Simulation summary

With MACE-MPA-0 (machine-learned potential), we obtain for Ge2CTe6 (space group No. 21) an average volume per atom of 41 Å3/atom.
With PBE, we obtain for AgF2H (space group No. 166) an average volume per atom of 15 Å3/atom.